{"formula": "4H-carborundum", "sg": "P63mc, #186", "case": "B atom occupying a C lattice site adjacent to a P atom occupying a Si lattice site (BC–PSi), 4H polytype, charge +1, spin 1/2, on the quasi-cubic site of C and the quasi-cubic site of Si, about C1 symmetry, nucleus: C with 4 Si at 1.87 to 1.89 Å, 3.14 Å from the atom with the most spin", "xc": "DD-PBE0 on HSE06 geometries", "A_iso(¹³C) [MHz]": 1.90, "axial component b of the carbon-13 hyperfine tensor (A∥ = a + 2b) [MHz]": 3.00, "Voronoi spin population of the atom [electrons]": 0.025}